Calculated properties

At the HSE06 on r2SCAN+rVV10 geometries level, monoclinic (P21/c) ZrO2 with La on 6.25% of the cation sites and compensating vacancies on 1.56% of the O sites (clamped to the polar phase's (001) plane at -2% biaxial strain, in its own lowest orientation, one quasi-random Zr30La2O63 cell) (remark: not checked against measurements) shows a highest occupied state relative to that of the polar Pca2_1 film (anion alignment) of -0.06 eV and a ΔEC relative to the polar Pca21 film (aligned at the anions) of 0.00 eV.

At the HSE06 on r2SCAN+rVV10 geometries level, polar orthorhombic (Pca21) Hf₀.₅Zr₀.₅O₂ with Ga on 12.5% of the cation sites and compensating vacancies on 3.12% of the O sites (film constrained in plane to the (111) net of the polar phase, biaxially strained by 0%, own lowest-energy orientation, alloy modeled by one Hf₁₄Zr₁₄Ga₄O₆₂ SQS) (remark: not checked against measurements) shows a highest occupied state relative to that of the polar Pca2_1 film (anion alignment) of 0.00 eV and a ΔEC relative to the polar Pca21 film (aligned at the anions) of 0.01 eV.

According to HSE06 on r2SCAN+rVV10 geometries, tetragonal-phase Hf₀.₅Zr₀.₅O₂ with space group P42/nmc (film constrained in plane to the (011) net of the polar phase, biaxially strained by +1%, own lowest-energy orientation, alloy modeled by one Hf₁₆Zr₁₆O₆₄ SQS) (remark: not checked against measurements) has a highest occupied state relative to that of the polar Pca2_1 film (anion alignment) of -0.09 eV and a ΔEC relative to the polar Pca21 film (aligned at the anions) of 0.21 eV.

According to HSE06 on r2SCAN+rVV10 geometries, tetragonal (P42/nmc) Hf0.5Zr0.5O2 with Gd on 12.5% of the cation sites and compensating vacancies on 3.12% of the O sites (clamped to the polar phase's (001) plane at -2% biaxial strain, in its own lowest orientation, one quasi-random Hf14Zr14Gd4O62 cell) (remark: not checked against measurements; the tetragonal cell is distorted, and is tetragonal only on average; nearer to cubic than to tetragonal; 4f levels left out) has a highest occupied state relative to that of the polar Pca2_1 film (anion alignment) of 0.06 eV and a ΔEC relative to the polar Pca21 film (aligned at the anions) of 0.20 eV.